Simulation summary

## CaCrB₃O₇ in Cmme
r2SCAN+U results
total magnetic moment per atom: 0.2 μ_B/atom

## MgCoO₃ in P-1
r2SCAN+U results
total magnetic moment per atom: 0.0 μ_B/atom

## CdNiIO₆ in P-31c
r²SCAN results
total magnetic moment per atom: 0.0 μ_B/atom

## K2NiIO6 in C2/m
r²SCAN results
total magnetic moment per atom: 0.0 μ_B/atom

## GdCrI6 in C2
r2SCAN+U+rVV10 results
total magnetic moment per atom: 1.2 μ_B/atom

## ScNi₅ in F-43m
r²SCAN results
total magnetic moment per atom: 0.4 μ_B/atom

## ZnMn₄N₃ in P6₃/mmc
r²SCAN results
total magnetic moment per atom: 0.0 μ_B/atom

## Ag₂NiSnF₈ in P2/m
r2SCAN+U results
total magnetic moment per atom: 0.0 μ_B/atom

## Ra₃USe₇ in Imm2
r2SCAN+rVV10 results
total magnetic moment per atom: 0.0 μ_B/atom

## K₂Li₂US₄ in C2/m
r²SCAN results
total magnetic moment per atom: 0.2 μ_B/atom

## V₄Al₃ in I4/mmm
r²SCAN results
total magnetic moment per atom: 0.0 μ_B/atom

## Na₂TlCdF₈ in Pmmm
r²SCAN results
total magnetic moment per atom: 0.1 μ_B/atom

## U₃ZrSb₅ in P6₃/mcm
r2SCAN+rVV10 results
total magnetic moment per atom: 0.0 μ_B/atom

## FeAu₃O₆ in C2/m
r2SCAN+U results
total magnetic moment per atom: 0.0 μ_B/atom

## Rb₂TcCl₅F in I4mm
r2SCAN+rVV10 results
total magnetic moment per atom: 0.0 μ_B/atom

## Gd₂MgRhO₆ in P2₁/c
r²SCAN results
total magnetic moment per atom: 1.3 μ_B/atom

## CrGeMoO₆ in P4₂nm
r2SCAN+U results
total magnetic moment per atom: 0.0 μ_B/atom

## Cr₂Ru₅SiB₂ in P4/mbm
r²SCAN results
total magnetic moment per atom: 0.0 μ_B/atom

## MnCu₄Ga in Cmmm
r²SCAN results
total magnetic moment per atom: 0.6 μ_B/atom

## Sr15Pd5O24 in C2
r²SCAN results
total magnetic moment per atom: 0.0 μ_B/atom

## CuAl₂Cl₈ in P2₁/c
r2SCAN+U+rVV10 results
total magnetic moment per atom: 0.1 μ_B/atom

## La₄PdC in C2/c
r²SCAN results
total magnetic moment per atom: 0.1 μ_B/atom

## La₂CoPt₃Ge₄ in P-4m2
r²SCAN results
total magnetic moment per atom: 0.0 μ_B/atom

## BaLa₈CoSi₆O₂₆ in P1
r2SCAN+U results
total magnetic moment per atom: 0.1 μ_B/atom